DFT results

Formula & Symmetry & Case & Theory & Density of electronic states g(E) within roughly 0.2 eV on either side of the Fermi level [states/eV per atom] \\
\hline
platinum bismuth antimonide PtBiSb & P2$_1$3, no. 198 & (001) surface plane, 6.6 Å film & LDA & 0.317 \\
PdGeBi & C2/m, no. 12 & - & r2SCAN+rVV10 & 0.340 \\
C40 TiSi2 & P6222 & - & HISS & 0.307 \\
(101) intermetallic Ru$_4$RhAl$_5$ surface & P4/mmm, no. 123 & 8.7 Å film & HSE12s+SOC & 0.264 \\